HISS predicts that Y3Mg5 [I4/mmm] (using the Mg5Sc3 cell parameters) has a density of states within about 0.2 eV of the Fermi energy of 0.515 states/eV per atom. DFT-r2SCAN gives GaAl2P3 [Imm2] (+2% uniaxial strain along [100], other dimensions held) a calculated energy band gap of 1.83 eV.